Computed values

Within DFT (r2SCAN), TmSiO (space group P63mc) is found to have a formation energy of -2.39 eV/atom.